DFT results

| compound | space group | system | functional | remark | result |
|---|---|---|---|---|---|
| MnFePd6 | P4/mmm | +1.5% biaxial strain in the (001) plane | DFT-PBE | - | DOS within ~0.2 eV of E_F 0.702 states/eV per atom; spin polarization around the Fermi energy -16.93 %; largest local magnetic moment (spin contribution) 3.740 μB |
| In2Al4N5P | No. 156 | - | rev-vdW-DF2 | - | DOS within ~0.4 eV of E_F 0.129 states/eV per atom |
| CoAg2Cu | No. 10 | +0.8% equibiaxial strain in (010) | optB88-vdW | - | calculated E_gap 0.00 eV |
| TaWSe4 | No. 164 | ε_biax = +1% in the (0001) plane, all other strains zero | DFT (LDA) | - | DOS within ~0.4 eV of E_F 0.364 states/eV per atom |
| NiAs-type MnSe | P63/mmc | +2% biaxial strain in the (0001) plane | DFT (LDA) | without LO-TO splitting | highest phonon wavenumber at q = 0 (without LO–TO splitting) 195 cm^-1 |
| AgFeF4 | No. 65 | uniaxially strained by -0.5% along [100] | DFT-PBEsol | - | mean atomic volume 14.1 Å^3/atom |
| cubic lithium antimonide | - | - | DFT-r2SCAN | - | lowest optical phonon frequency at Γ (imaginary shown as negative) 165.9 cm^-1 |
| TaWMo2Se8 | No. 25 | applied [100]–[001] shear of +2.25% | DFT (LDA) | - | strain energy E_s 2.311 meV/atom; tangential stress 1.645 GPa |